Computed values

Formula	Symmetry	Method	Remark	Surface band gap as a percentage of the bulk gap at the semi-local level [%]
6H-SiC	P63mc	derived from a search for surface states (r2SCAN)	may differ on a face or cut of like energy	47
AgCu3Al4Se8	P1	derived from a search for surface states (r2SCAN+rVV10)	may differ on a face or cut of like energy	100
Bi12SiO20	I23, cubic	derived from a search for surface states (r2SCAN)	may differ on a face or cut of like energy	96
calcite-type InBO3	-	derived from a search for surface states (r2SCAN)	-	80
orthorhombic perovskite ZnGeO3	-	derived from a search for surface states (r2SCAN)	may differ on a face or cut of like energy	93
Mg3Al2N4	C2/c, monoclinic	derived from a search for surface states (r2SCAN)	-	62
BaTe3	P-421m, tetragonal	derived from a search for surface states (r2SCAN+rVV10)	-	86
ordered Ga0.5Al0.5As0.5P0.5	I212121, orthorhombic	derived from a search for surface states (r2SCAN)	may differ on a face or cut of like energy	75
ordered Ba0.875Sr0.125TiO3	I4mm, tetragonal	derived from a search for surface states (r2SCAN)	may differ on a face or cut of like energy	87
Cu2Cd3P10	R3m, rhombohedral	derived from a search for surface states (r2SCAN)	a learned potential puts a cut that couldn't be used 0.06 J/m² lower	68
Mg2AsN3	Cmc21, orthorhombic	derived from a search for surface states (r2SCAN)	may differ on a face or cut of like energy	86
Ga2SiS	I-42d, tetragonal	derived from a search for surface states (r2SCAN+rVV10)	may differ on a face or cut of like energy	71
Sr4Ga6O13	Iba2	derived from a search for surface states (r2SCAN)	-	94
scheelite-type PbWO4	-	derived from a search for surface states (r2SCAN)	may differ on a face or cut of like energy	100
HfW2O8	C2/c	derived from a search for surface states (r2SCAN)	-	84
Mg4Te3S	Pmm2	derived from a search for surface states (r2SCAN+rVV10)	may differ on a face or cut of like energy	100